Relaxed structures from a DFT study of an O vacancy near the interface of SiO2 on relaxed Si0.25Ge0.75(001)

They can include metastable forms and reference structures, such as a clean host or a free molecule. Learned potentials proposed many of the starting structures, and made any amorphous part.

A reaction's end (Ge70H5O71Si66, charge +1), relaxed in r2SCAN:
212
Lattice="11.2212 0 0 0 11.2212 0 0.0683 0.5976 30.4881" pbc="T T T"
O 10.601 5.534 0.092
O 11.166 0.301 0.364
O 3.588 11.12 0.441
Ge 6.695 1.164 0.497
Ge 1.695 7.415 0.501
O 5.389 9.295 0.45
Si 4.816 4.821 0.722
Si 6.697 6.389 0.74
Si 0.99 1.478 0.821
Si 10.106 10.365 0.845
Si 9.642 4.484 0.882
Si 5.894 8.375 1.719
Si 2.784 0.37 1.826
Ge 5.691 2.927 1.924
Ge 2.928 5.805 1.886
Ge 8.36 0.179 2.039
Ge 0.121 8.634 1.975
Ge 11.059 3.027 2.107
Ge 8.333 5.743 2.325
Ge 4.2 1.592 3.332
Ge 1.472 4.39 3.335
Ge 4.322 7.257 3.295
Ge 7.066 9.81 3.329
Ge 1.607 10.015 3.323
Ge 9.886 7.256 3.429
Ge 9.732 1.584 3.525
Ge 7.037 4.179 3.587
Ge 5.609 11.293 4.696
Ge 0.06 0.121 4.753
Si 2.85 2.99 4.758
Ge 5.595 5.73 4.795
Ge 0.053 5.768 4.786
Si 2.938 8.61 4.755
Si 8.499 8.596 4.829
Si 8.458 2.927 4.994
Ge 1.464 1.576 6.141
Ge 1.5 7.204 6.13
Ge 7.022 1.469 6.196
Si 4.2 4.344 6.177
Si 9.884 4.362 6.211
Ge 7.092 7.146 6.152
Si 4.257 9.956 6.167
Si 9.882 9.96 6.176
Ge 5.662 8.57 7.545
Ge 5.613 2.937 7.558
Ge 0.054 2.962 7.575
Ge 8.489 5.742 7.594
Ge 2.847 5.751 7.569
Ge 0.056 8.573 7.566
Ge 8.489 11.322 7.585
Ge 2.873 11.357 7.557
Ge 9.87 1.549 8.997
Ge 4.236 1.553 9.023
Ge 1.467 4.335 9.01
Ge 7.076 4.303 8.993
Ge 4.254 7.17 8.982
Ge 9.871 7.17 9.019
Ge 1.483 9.945 9.009
Ge 7.086 9.921 9.004
Si 8.498 2.936 10.39
Si 2.869 2.97 10.405
Ge 0.036 5.713 10.423
Ge 5.636 5.722 10.384
Si 2.892 8.556 10.401
Si 8.468 8.556 10.402
Ge 0.05 11.346 10.418
Ge 5.67 11.34 10.408
Si 9.841 9.928 11.748
Ge 1.491 1.579 11.8
Ge 7.12 1.552 11.796
Si 4.235 4.339 11.778
Si 9.85 4.297 11.782
Ge 1.506 7.122 11.784
Ge 7.063 7.143 11.773
Si 4.274 9.928 11.768
Ge 5.671 3.002 13.146
Ge 11.226 8.518 13.091
Ge 0.05 2.975 13.219
Ge 8.452 5.684 13.152
Ge 5.628 8.533 13.197
Ge 8.519 11.317 13.202
Ge 2.935 11.354 13.152
Ge 2.884 5.687 13.255
Ge 1.44 9.921 14.43
Ge 9.883 7.051 14.539
Ge 4.362 1.571 14.584
Ge 9.889 1.554 14.637
Ge 7.119 9.866 14.601
Ge 1.471 4.298 14.742
Ge 7.023 4.382 14.661
Ge 4.232 7.153 14.694
Si 8.558 8.464 15.939
Si 2.714 8.556 15.934
Si 8.426 2.936 15.962
Ge 0.138 11.319 15.966
Ge 5.77 11.315 15.995
Si 2.911 2.839 16.064
Ge 0.046 5.788 16.139
Ge 5.675 5.835 16.196
Si 10.352 9.484 17.099
Ge 3.797 10.337 17.054
Si 2.085 0.833 17.163
Si 7.191 1.502 17.338
Si 0.874 7.814 17.254
Ge 9.782 4.246 17.446
Si 4.245 4.3 17.41
Si 7.293 7.188 17.498
H 10.683 3.265 18.211
O 8.329 0.823 18.352
Si 5.576 2.706 18.534
O 3.241 5.093 18.506
O 6.571 8.329 18.527
H 4.017 9.99 18.524
O 9.934 9.925 18.643
O 1.933 0.794 18.83
Si 8.685 5.812 18.922
O 1.053 7.716 18.914
O 4.421 1.698 19.129
Si 9.029 11.029 19.388
O 0.755 5.234 19.584
O 9.856 6.766 19.586
Si 2.257 4.661 19.726
Si 2.936 1.651 19.768
O 2.205 3.077 19.838
O 6.437 3.291 19.803
Si 0.23 6.739 19.909
Si 6.672 9.096 19.915
O 7.793 10.21 20.104
O 7.813 5.442 20.356
O 9.955 0.593 20.478
O 5.269 9.626 20.498
H 7.389 6.897 20.757
Si 6.626 4.416 20.915
O 5.351 5.393 21.002
O 7.099 7.845 21.055
O 2.763 5.206 21.16
O 3.172 1.115 21.259
O 3.879 7.543 21.263
O 0.493 7.138 21.45
Si 4.036 5.996 21.705
Si 4.372 9.002 21.714
Si 10.558 11.466 21.953
O 3.13 9.897 22.15
O 10.055 9.95 22.19
O 0.943 11.458 22.182
O 6.881 3.66 22.313
Si 2.545 11.4 22.398
Si 6.857 7.978 22.753
O 5.479 8.785 22.916
O 9.925 1.248 23.038
Si 0.414 6.879 23.041
O 6.854 6.448 23.187
O 4.128 5.852 23.307
O 10.956 5.455 23.376
O 8.09 8.737 23.35
Si 9.636 9.155 23.515
O 10.652 7.95 23.73
Si 6.545 3.079 23.803
O 1.855 7.012 23.753
O 3.076 0.641 23.851
O 5.16 2.258 23.922
O 7.673 2.001 24.194
Si 9.279 1.95 24.339
O 9.79 3.455 24.404
Si 3.121 6.337 24.493
Si 10.1 4.991 24.672
Si 7.133 5.888 24.709
Si 4.097 1.431 24.84
O 6.534 4.387 24.781
O 9.619 10.061 24.804
O 8.731 5.843 24.866
O 2.716 5.055 25.361
O 3.87 7.424 25.422
O 9.681 1.209 25.719
O 3.224 2.507 25.654
O 6.455 6.992 25.688
O 4.808 11.66 25.925
O 10.968 5.165 26.008
Si 10.169 10.92 26.021
O 0.566 10.835 26.086
Si 3.208 3.926 26.404
Si 5.127 7.63 26.43
O 5.197 9.206 26.799
O 4.65 4.283 27.03
Si 4.509 10.641 27.177
O 2.896 10.504 27.279
O 9.562 10.285 27.375
Si 1.406 11.066 27.463
O 2.204 3.856 27.638
Si 10.741 5.111 27.605
O 1.304 1.413 27.786
O 4.964 6.777 27.792
O 9.238 5.624 27.942
O 10.95 3.593 28.167
Si 5.231 5.223 28.207
O 6.8 4.836 28.289
O 0.606 6.125 28.26
Si 1.18 2.889 28.403
O 0.651 10.239 28.633
O 5.025 11.173 28.635
Si 10.314 9.754 28.709
O 10.363 8.159 28.894
Si 8.074 5.471 29.054
Si 0.207 7.084 29.514
O 4.532 4.991 29.643
H 7.458 2.312 29.744
O 7.543 6.865 29.737
O 9.516 10.395 29.948
O 1.579 2.835 29.957
O 8.659 4.495 30.229
Si 5.109 11.338 30.279
H 2.762 9.037 30.453

A reaction's end (Ge70H5O71Si66, charge +1), relaxed in r2SCAN:
212
Lattice="11.2212 0 0 0 11.2212 0 0.0683 0.5976 30.4881" pbc="T T T"
O 10.576 5.564 0.086
O 11.159 0.31 0.36
O 5.389 9.297 0.449
O 3.588 11.12 0.439
Ge 6.691 1.169 0.494
Ge 1.683 7.419 0.486
Si 4.809 4.827 0.71
Si 6.696 6.387 0.73
Si 0.99 1.483 0.813
Si 10.103 10.37 0.839
Si 9.643 4.495 0.88
Si 5.894 8.375 1.713
Si 2.78 0.371 1.82
Ge 5.683 2.933 1.916
Ge 2.921 5.813 1.875
Ge 8.356 0.184 2.033
Ge 0.116 8.638 1.968
Ge 11.063 3.036 2.099
Ge 8.326 5.746 2.324
Ge 4.193 1.598 3.326
Ge 1.47 4.399 3.331
Ge 4.315 7.261 3.287
Ge 7.062 9.815 3.324
Ge 1.601 10.019 3.318
Ge 9.879 7.263 3.424
Ge 9.727 1.593 3.515
Ge 7.026 4.184 3.582
Ge 0.052 0.128 4.746
Si 2.931 8.615 4.75
Ge 5.602 11.299 4.691
Si 2.844 2.996 4.754
Ge 5.585 5.735 4.791
Ge 0.045 5.774 4.78
Si 8.492 8.602 4.826
Si 8.451 2.933 4.987
Ge 1.454 1.583 6.135
Ge 1.49 7.211 6.125
Ge 7.082 7.153 6.148
Ge 7.014 1.476 6.19
Si 4.192 4.35 6.174
Si 9.875 4.369 6.205
Si 4.248 9.963 6.162
Si 9.873 9.968 6.172
Ge 5.651 8.577 7.541
Ge 5.603 2.943 7.555
Ge 0.043 2.969 7.57
Ge 8.479 5.749 7.589
Ge 2.836 5.758 7.565
Ge 0.046 8.581 7.561
Ge 8.478 11.33 7.581
Ge 2.861 11.364 7.552
Ge 4.222 1.56 9.02
Ge 9.857 1.557 8.993
Ge 1.454 4.342 9.006
Ge 7.066 4.31 8.99
Ge 4.243 7.177 8.977
Ge 9.858 7.18 9.015
Ge 7.072 9.932 9.001
Ge 1.471 9.953 9.006
Si 8.483 2.94 10.389
Si 2.856 2.978 10.403
Ge 5.626 5.731 10.379
Ge 11.242 5.72 10.417
Si 2.88 8.564 10.397
Si 8.453 8.568 10.398
Ge 5.653 11.348 10.409
Ge 0.037 11.357 10.415
Si 9.823 9.943 11.744
Ge 1.478 1.588 11.799
Ge 7.1 1.559 11.8
Si 4.226 4.347 11.772
Si 9.833 4.304 11.777
Ge 1.492 7.13 11.776
Ge 7.046 7.159 11.77
Si 4.257 9.934 11.771
Ge 8.433 5.696 13.142
Ge 11.211 8.53 13.077
Ge 0.03 2.984 13.214
Ge 5.654 3.012 13.152
Ge 2.878 5.7 13.244
Ge 5.611 8.541 13.206
Ge 8.493 11.32 13.208
Ge 2.921 11.363 13.156
Ge 1.416 9.929 14.425
Ge 9.864 7.068 14.521
Ge 4.352 1.574 14.593
Ge 9.856 1.571 14.632
Ge 7.096 9.868 14.621
Ge 1.473 4.302 14.72
Ge 6.999 4.414 14.66
Ge 4.21 7.161 14.705
Si 8.536 8.446 15.95
Si 2.701 8.58 15.938
Ge 0.095 11.323 15.949
Si 8.402 2.974 15.954
Ge 5.764 11.332 16.024
Si 2.887 2.837 16.057
Ge 0.062 5.82 16.093
Ge 5.646 5.843 16.224
Si 2.031 0.835 17.145
Si 10.312 9.496 17.097
Ge 3.773 10.359 17.073
Si 0.846 7.838 17.231
Si 7.199 1.54 17.36
Si 4.221 4.281 17.42
Ge 9.818 4.296 17.39
Si 7.244 7.223 17.55
H 10.688 3.322 18.198
O 8.432 0.912 18.294
O 3.186 5.072 18.494
O 6.605 8.402 18.543
H 3.974 9.994 18.541
Si 5.498 2.641 18.568
O 9.883 9.904 18.651
O 1.803 0.802 18.803
Si 8.559 5.682 18.894
O 0.981 7.729 18.912
O 4.292 1.608 18.997
Si 9.029 11.083 19.369
Si 2.854 1.603 19.74
O 0.747 5.245 19.663
Si 2.264 4.637 19.755
O 9.8 6.747 19.758
O 2.176 3.057 19.867
O 6.177 3.106 19.971
Si 0.311 6.755 19.983
Si 6.719 9.13 19.98
O 7.725 10.381 20.038
O 7.91 5.033 20.247
H 9.316 7.376 20.331
O 10 0.589 20.462
O 5.264 9.632 20.493
Si 6.615 4.305 20.935
O 5.43 5.399 20.988
O 7.301 8.009 21.043
O 3.122 1.04 21.211
O 2.823 5.198 21.155
O 3.906 7.527 21.262
O 0.492 7.232 21.493
Si 4.111 5.987 21.696
Si 4.429 8.98 21.73
Si 10.552 11.435 21.952
O 3.172 9.855 22.196
O 9.97 9.938 22.18
O 0.935 11.359 22.21
O 6.912 3.619 22.354
Si 2.548 11.345 22.4
Si 6.959 7.954 22.647
O 5.552 8.733 22.898
O 9.935 1.244 23.021
O 6.895 6.422 23.129
Si 0.464 6.959 23.105
O 4.176 5.821 23.299
O 10.978 5.544 23.388
O 8.142 8.617 23.474
Si 9.634 9.176 23.56
O 1.929 7.032 23.743
O 3.086 0.655 23.826
Si 6.575 3.073 23.848
O 10.767 8.072 23.801
O 5.192 2.246 23.957
O 7.715 2.01 24.263
Si 9.326 1.975 24.327
O 9.834 3.485 24.301
Si 3.182 6.329 24.483
Si 10.116 5.01 24.655
Si 7.155 5.907 24.66
Si 4.102 1.424 24.839
O 6.557 4.404 24.791
O 9.611 10.162 24.791
O 8.753 5.853 24.858
O 2.739 5.057 25.35
O 3.913 7.419 25.415
O 3.222 2.501 25.646
O 9.79 1.285 25.717
O 6.492 6.998 25.664
O 4.796 11.645 25.926
O 10.973 5.134 26.005
Si 10.207 10.973 26.019
O 0.599 10.822 26.089
Si 3.214 3.921 26.394
Si 5.175 7.628 26.415
O 5.228 9.201 26.806
O 4.654 4.268 27.031
Si 4.523 10.626 27.181
O 2.913 10.472 27.303
O 9.583 10.342 27.369
Si 1.43 11.053 27.471
O 2.202 3.858 27.623
Si 10.741 5.09 27.601
O 1.335 1.403 27.788
O 5.006 6.769 27.775
O 9.238 5.603 27.939
O 10.956 3.575 28.169
Si 5.24 5.215 28.198
O 6.802 4.805 28.305
O 0.597 6.113 28.259
Si 1.193 2.881 28.395
O 0.659 10.243 28.644
O 5.037 11.174 28.635
Si 10.319 9.77 28.695
O 10.36 8.17 28.853
Si 8.076 5.455 29.053
Si 0.191 7.093 29.494
O 4.526 5.002 29.632
H 7.455 2.316 29.743
O 7.546 6.853 29.731
O 9.517 10.391 29.944
O 1.59 2.835 29.952
O 8.666 4.489 30.235
Si 5.11 11.339 30.276
H 2.755 9.041 30.447

A reaction's end (Ge70H5O71Si66, charge +1), relaxed in r2SCAN:
212
Lattice="11.2212 0 0 0 11.2212 0 0.0683 0.5976 30.4881" pbc="T T T"
O 10.594 5.556 0.105
O 11.161 0.313 0.361
O 3.589 11.127 0.438
Ge 6.692 1.171 0.495
Ge 1.691 7.422 0.493
O 5.387 9.302 0.457
Si 4.811 4.827 0.714
Si 6.695 6.391 0.733
Si 0.988 1.489 0.812
Si 10.102 10.373 0.833
Si 9.642 4.494 0.885
Si 5.894 8.377 1.717
Si 2.781 0.377 1.818
Ge 5.687 2.934 1.919
Ge 2.924 5.813 1.879
Ge 8.358 0.184 2.033
Ge 0.117 8.641 1.965
Ge 11.06 3.034 2.105
Ge 8.326 5.75 2.326
Ge 4.196 1.599 3.327
Ge 1.471 4.398 3.331
Ge 4.318 7.261 3.291
Ge 7.065 9.816 3.326
Ge 1.602 10.022 3.315
Ge 9.882 7.265 3.423
Ge 9.728 1.59 3.519
Ge 7.03 4.185 3.584
Ge 0.056 0.127 4.747
Si 2.933 8.616 4.747
Ge 5.605 11.299 4.69
Si 2.846 2.996 4.755
Ge 5.588 5.735 4.792
Ge 0.048 5.775 4.779
Si 8.496 8.602 4.827
Si 8.453 2.933 4.988
Ge 1.458 1.581 6.136
Ge 1.494 7.211 6.123
Ge 7.086 7.152 6.148
Ge 7.016 1.476 6.189
Si 4.195 4.35 6.175
Si 9.879 4.369 6.204
Si 4.25 9.962 6.16
Si 9.877 9.968 6.172
Ge 5.653 8.576 7.54
Ge 5.608 2.942 7.554
Ge 0.046 2.968 7.568
Ge 8.483 5.747 7.588
Ge 2.839 5.758 7.563
Ge 0.05 8.579 7.561
Ge 8.482 11.331 7.58
Ge 2.866 11.362 7.55
Ge 4.228 1.557 9.017
Ge 9.862 1.557 8.993
Ge 1.459 4.341 9.002
Ge 7.071 4.308 8.989
Ge 4.244 7.176 8.977
Ge 9.864 7.177 9.013
Ge 1.477 9.95 9.005
Ge 7.078 9.929 8.996
Si 8.49 2.941 10.39
Si 2.86 2.974 10.397
Ge 0.028 5.716 10.416
Ge 5.63 5.728 10.376
Si 2.882 8.559 10.4
Si 8.459 8.566 10.392
Ge 5.661 11.343 10.405
Ge 0.043 11.353 10.411
Si 9.831 9.937 11.739
Ge 1.483 1.585 11.794
Ge 7.11 1.553 11.796
Si 4.227 4.343 11.764
Si 9.844 4.304 11.779
Ge 1.493 7.124 11.783
Ge 7.054 7.156 11.763
Si 4.266 9.93 11.767
Ge 5.656 3.007 13.136
Ge 8.445 5.704 13.139
Ge 11.206 8.524 13.083
Ge 2.926 11.357 13.146
Ge 0.041 2.978 13.214
Ge 2.878 5.682 13.245
Ge 5.622 8.536 13.199
Ge 8.512 11.319 13.204
Ge 1.425 9.922 14.415
Ge 9.869 7.06 14.544
Ge 4.351 1.575 14.578
Ge 9.874 1.565 14.635
Ge 7.02 4.394 14.634
Ge 7.109 9.867 14.609
Ge 1.468 4.298 14.732
Ge 4.219 7.152 14.688
Si 8.421 2.975 15.947
Si 2.692 8.551 15.921
Ge 0.113 11.307 15.95
Si 8.54 8.464 15.973
Ge 5.785 11.348 15.998
Si 2.9 2.833 16.058
Ge 0.05 5.796 16.117
Ge 5.649 5.809 16.196
Ge 3.78 10.349 17.012
Si 10.344 9.483 17.119
Si 2.041 0.837 17.157
Si 7.213 1.55 17.35
Si 0.862 7.805 17.258
Si 4.243 4.264 17.429
Ge 9.76 4.316 17.416
Si 7.3 7.115 17.508
H 5.621 8.834 18.123
H 10.645 3.324 18.188
O 8.436 0.91 18.285
O 3.238 5.087 18.489
H 4.045 9.928 18.474
Si 5.529 2.638 18.58
O 6.416 8.454 18.558
O 9.929 9.947 18.654
O 1.852 0.793 18.813
O 1.044 7.683 18.908
O 4.355 1.568 19.012
Si 8.676 5.779 19.018
Si 9.057 11.104 19.365
O 0.787 5.207 19.617
O 9.867 6.723 19.633
Si 2.91 1.594 19.748
Si 2.296 4.646 19.743
O 2.27 3.059 19.849
Si 0.244 6.708 19.931
O 6.215 3.135 19.963
O 7.738 10.377 20.01
Si 6.679 9.202 20.092
O 7.937 5.069 20.292
O 9.984 0.632 20.472
O 5.226 9.727 20.551
Si 6.64 4.333 20.942
O 5.445 5.417 20.99
O 7.169 8.005 21.044
O 2.847 5.203 21.148
O 3.152 1.022 21.221
O 3.934 7.549 21.239
O 0.54 7.143 21.451
Si 4.121 6.004 21.689
Si 4.391 8.999 21.773
Si 10.542 11.471 21.962
O 3.118 9.85 22.229
O 9.975 9.973 22.167
O 0.927 11.419 22.208
O 6.9 3.628 22.363
Si 2.533 11.361 22.414
Si 6.917 7.962 22.667
O 5.514 8.754 22.938
O 9.919 1.27 23.035
Si 0.45 6.908 23.047
O 6.878 6.436 23.151
O 4.173 5.857 23.294
O 10.973 5.494 23.382
O 8.112 8.67 23.429
Si 9.632 9.161 23.513
O 1.896 7.013 23.747
O 10.724 8.018 23.715
O 3.077 0.665 23.838
Si 6.562 3.083 23.855
O 5.174 2.263 23.966
O 7.69 2.008 24.269
Si 9.3 1.971 24.353
O 9.81 3.477 24.387
Si 3.162 6.332 24.478
Si 10.111 5.014 24.665
Si 7.149 5.913 24.677
O 6.551 4.41 24.803
O 9.65 10.107 24.778
Si 4.097 1.428 24.851
O 8.748 5.864 24.864
O 2.751 5.043 25.339
O 3.889 7.418 25.424
O 9.746 1.238 25.726
O 3.215 2.49 25.674
O 6.478 7.001 25.679
O 4.797 11.643 25.927
O 10.977 5.174 26.009
Si 10.201 10.936 26.011
O 0.597 10.829 26.095
Si 3.213 3.921 26.399
Si 5.154 7.627 26.42
O 5.21 9.199 26.814
O 4.653 4.263 27.04
Si 4.518 10.629 27.184
O 2.908 10.489 27.315
O 9.579 10.296 27.358
Si 1.422 11.063 27.478
O 2.198 3.87 27.627
Si 10.743 5.109 27.6
O 1.322 1.411 27.8
O 4.987 6.768 27.782
O 9.241 5.621 27.945
O 10.95 3.589 28.163
Si 5.237 5.216 28.202
O 6.802 4.817 28.306
O 0.603 6.12 28.271
Si 1.185 2.894 28.396
O 0.653 10.244 28.647
O 5.042 11.175 28.638
Si 10.315 9.762 28.698
O 10.359 8.167 28.887
Si 8.076 5.465 29.054
Si 0.199 7.09 29.511
O 4.529 4.997 29.64
H 7.458 2.321 29.746
O 7.546 6.861 29.736
O 9.511 10.403 29.937
O 1.578 2.851 29.955
O 8.666 4.497 30.235
Si 5.111 11.342 30.277
H 2.763 9.044 30.453

A reaction's end (Ge70H5O71Si66, charge +1), relaxed in r2SCAN:
212
Lattice="11.2212 0 0 0 11.2212 0 0.0683 0.5976 30.4881" pbc="T T T"
O 10.588 5.557 0.102
O 11.149 0.311 0.36
O 3.584 11.125 0.444
Ge 6.686 1.173 0.497
Ge 1.681 7.423 0.482
O 5.383 9.302 0.459
Si 4.804 4.822 0.712
Si 6.689 6.384 0.724
Si 0.98 1.484 0.811
Si 10.092 10.37 0.831
Si 9.642 4.493 0.885
Si 5.891 8.372 1.714
Si 2.772 0.377 1.82
Ge 5.68 2.936 1.922
Ge 2.916 5.815 1.87
Ge 8.351 0.187 2.031
Ge 0.11 8.641 1.96
Ge 11.058 3.035 2.103
Ge 8.32 5.75 2.32
Ge 4.186 1.604 3.326
Ge 1.466 4.404 3.326
Ge 4.309 7.263 3.284
Ge 7.057 9.819 3.321
Ge 1.592 10.023 3.313
Ge 9.873 7.269 3.417
Ge 9.721 1.595 3.515
Ge 7.024 4.19 3.583
Ge 0.048 0.133 4.742
Si 2.926 8.621 4.743
Ge 5.597 11.304 4.686
Si 2.839 3.005 4.751
Ge 5.58 5.742 4.786
Ge 0.04 5.781 4.773
Si 8.489 8.61 4.821
Si 8.447 2.939 4.986
Ge 1.448 1.592 6.128
Ge 1.484 7.219 6.118
Ge 7.076 7.164 6.139
Ge 7.007 1.484 6.185
Si 4.187 4.36 6.17
Si 9.871 4.378 6.199
Si 4.242 9.97 6.154
Si 9.868 9.977 6.167
Ge 2.857 0.154 7.542
Ge 5.599 2.954 7.548
Ge 5.646 8.588 7.534
Ge 0.04 2.98 7.563
Ge 2.831 5.769 7.558
Ge 8.472 5.762 7.577
Ge 0.041 8.591 7.555
Ge 8.474 11.341 7.575
Ge 4.215 1.573 9.009
Ge 9.853 1.571 8.986
Ge 7.061 4.326 8.979
Ge 1.45 4.354 8.998
Ge 4.236 7.191 8.969
Ge 9.849 7.192 9.003
Ge 7.066 9.945 8.992
Ge 1.466 9.967 8.996
Si 2.852 2.99 10.395
Si 8.482 2.963 10.377
Ge 5.619 5.745 10.369
Ge 11.234 5.734 10.402
Si 2.874 8.58 10.387
Si 8.449 8.583 10.388
Ge 0.036 11.371 10.406
Ge 5.649 11.365 10.397
Si 9.822 9.957 11.733
Ge 1.474 1.603 11.793
Ge 7.094 1.588 11.78
Si 9.834 4.321 11.77
Si 4.22 4.362 11.762
Ge 1.476 7.148 11.758
Ge 7.041 7.173 11.756
Si 4.251 9.955 11.757
Ge 5.652 3.033 13.146
Ge 8.434 5.718 13.129
Ge 11.207 8.547 13.074
Ge 2.918 11.381 13.149
Ge 0.031 3.002 13.212
Ge 2.851 5.708 13.218
Ge 5.605 8.558 13.184
Ge 8.501 11.359 13.177
Ge 1.411 9.95 14.418
Ge 9.861 7.079 14.522
Ge 4.346 1.599 14.583
Ge 9.857 1.59 14.629
Ge 7.013 4.434 14.649
Ge 7.084 9.922 14.573
Ge 1.463 4.326 14.727
Ge 4.17 7.187 14.655
Si 8.569 8.546 15.897
Si 2.685 8.594 15.927
Ge 0.104 11.348 15.949
Si 8.399 2.981 15.963
Ge 5.76 11.357 16.007
Si 2.891 2.861 16.058
Ge 0.052 5.84 16.116
Ge 5.588 5.851 16.156
Si 2.047 0.852 17.143
Si 10.341 9.524 17.118
Ge 3.778 10.367 17.051
Si 7.058 7.439 17.329
Si 0.857 7.847 17.263
Si 7.206 1.536 17.359
Ge 9.878 4.227 17.399
Si 4.25 4.283 17.426
H 10.835 3.215 18.051
O 8.426 0.904 18.296
H 7.872 6.353 18.298
O 3.274 5.088 18.519
O 6.542 8.451 18.503
H 3.99 10.005 18.517
Si 5.537 2.648 18.572
O 9.9 9.935 18.652
O 1.847 0.795 18.799
O 1.036 7.729 18.915
O 4.344 1.605 19.004
Si 8.923 5.501 19.207
Si 9.019 11.08 19.385
Si 2.899 1.594 19.741
O 0.85 5.243 19.654
O 9.923 6.66 19.722
O 2.235 3.051 19.834
Si 2.34 4.635 19.771
O 6.237 3.143 19.949
Si 0.317 6.742 19.974
Si 6.677 9.132 19.982
O 7.713 10.36 20.029
O 8.042 4.948 20.432
O 9.973 0.613 20.472
O 5.224 9.657 20.485
Si 6.658 4.279 20.997
O 5.509 5.407 21.023
O 7.173 7.978 21.016
O 3.155 1.03 21.212
O 2.919 5.13 21.184
O 3.931 7.509 21.261
O 0.611 7.188 21.485
Si 4.168 5.979 21.718
Si 4.412 8.98 21.731
Si 10.549 11.458 21.956
O 3.137 9.84 22.186
O 10.005 9.954 22.17
O 0.938 11.417 22.198
O 6.884 3.547 22.398
Si 2.547 11.343 22.395
Si 6.932 7.959 22.629
O 5.529 8.752 22.909
O 9.914 1.253 23.028
Si 0.484 6.929 23.08
O 6.887 6.437 23.152
O 4.207 5.835 23.323
O 10.995 5.512 23.379
O 8.133 8.648 23.409
Si 9.641 9.156 23.518
O 10.754 8.033 23.75
O 3.09 0.637 23.827
O 1.927 7.01 23.781
Si 6.571 3.054 23.911
O 5.185 2.239 24.019
O 7.711 1.996 24.333
O 9.826 3.477 24.341
Si 9.324 1.965 24.354
Si 3.191 6.317 24.499
Si 10.124 5.009 24.65
Si 7.164 5.916 24.673
O 6.568 4.41 24.816
O 9.633 10.114 24.779
Si 4.086 1.396 24.864
O 8.764 5.859 24.853
O 2.767 5.027 25.351
O 3.913 7.403 25.444
O 9.809 1.247 25.721
O 3.194 2.46 25.677
O 6.503 6.996 25.693
O 4.779 11.61 25.942
O 10.98 5.146 26.004
Si 10.215 10.93 26.008
O 0.608 10.787 26.102
Si 3.213 3.892 26.404
Si 5.178 7.609 26.438
O 5.223 9.178 26.849
O 4.655 4.22 27.05
Si 4.516 10.604 27.204
O 2.907 10.455 27.345
O 9.579 10.306 27.359
Si 1.422 11.037 27.489
O 2.193 3.851 27.628
Si 10.739 5.09 27.595
O 1.318 1.39 27.799
O 5.003 6.734 27.788
O 9.235 5.6 27.939
O 10.946 3.572 28.162
Si 5.239 5.18 28.206
O 6.804 4.78 28.317
O 0.592 6.109 28.266
Si 1.179 2.874 28.393
O 5.04 11.174 28.647
Si 10.304 9.758 28.697
O 0.644 10.233 28.662
O 10.345 8.16 28.876
Si 8.075 5.445 29.052
Si 0.188 7.086 29.5
O 4.525 4.972 29.643
H 7.448 2.323 29.746
O 7.54 6.844 29.728
O 9.498 10.394 29.939
O 1.574 2.837 29.952
O 8.67 4.486 30.238
Si 5.107 11.343 30.284
H 2.755 9.045 30.449
